DFT results

Formula & Symmetry & Case & Theory & Calculated band gap Eg [eV] \\
\hline
CaSe2 & C2/c & - & DFT-HSE06 & 1.3 \\
rhombohedral ordered Mg0.2Zn0.8S0.6Te0.4 & R3m & - & AM05 & 0.4 \\
cubic CuZn3Te4 & P-43m & +1% biaxial strain parallel to (110) & DFT-HSE06 & 0.0 \\
AlBN2 & Pmc21 & - & DFT-PBEsol & 3.9 \\